DFT results

sodium indium sulfide (NaInS₂) in R3m, rhombohedral
functional: GGA-PBEsol
εs: 14.7

CuZn2AlS4 in I-42m
functional: GGA-PBEsol
εs: 9.0